Compound, Space group, System, Method, Average electron effective mass [m_0]
SnS₂O₆, No. 205, -, mBJ, 0.44
Na₃BiSe₃, No. 198, at 0.5 GPa, GGA-PBE, 0.88
Ga2B3N3P2, Cm, at 10 GPa, GGA-PBE, 0.41
cristobalite-like BPO₄, -, +0.8% biaxial strain in the (001) plane, GGA-PBEsol, 0.58
AlPb₂TaO₆, No. 225, on the lattice of ScPb2TaO6, rSCAN, 0.30
CdSnGe2O7, C2, -, GGA-PBEsol, 0.24
LaBi2O4Cl, P4/mmm, +2.25% shear strain between [110] and [001], r²SCAN, 0.30
half-Heusler TiCoSb, -, at 6 GPa, rev-vdW-DF2, 2.14